DFT results

According to r²SCAN, dilute-limit P incorporation in Ti₂Mo₂C₃ in C2/m has a heat of solution of phosphorus on the carbon sublattice of 0.81 eV, a solution energy of P on the C site at saturation of 2.43 eV and a relaxation volume of P on the C site of 10.1 Å^3.